At the HSE06-D3(BJ)//r²SCAN+rVV10 with a CCSD(T) cluster correction level, the reaction O-Si(SiCl3)Cl2* + iPrOH → O-Si(SiCl3)Cl(OiPr)* + HCl (co-reactant's ligand exchange; following O-H* + Si2Cl6 → O-Si(SiCl3)Cl2* + HCl; the grafted Si is bonded to one O of the surface; SiCl3 = trichlorosilyl) on α-cristobalite SiO2(101) with 4.9 single silanols per nm² (1.63 nm² cell) (remark: not checked against measurements) shows a pre-reaction adsorption energy (negative = energetically favorable) of -0.86 eV, an overall reaction energy ΔE (isolated reactants → isolated products) of -0.38 eV, a reaction energy ΔEr before product desorption, referenced to the separated reactants of -0.84 eV and an energy change on desorption of the product molecule (adsorbed → gas) of 0.46 eV.
According to rev-vdW-DF2//r²SCAN+rVV10, the etch step (*Si)2(*SiF)SnF + HF(g) → (*Si)2SnF2 + *SiHF (HF breaking the Sn-Si dimer bond; Sn in place of the reacting Si atom) on (2×1)-reconstructed Si(100) surface with each dimer atom capped by a single F (1.18 nm² cell) (remark: not checked against measurements) has an energy of adsorption before reaction (negative = favourable) of -0.60 eV.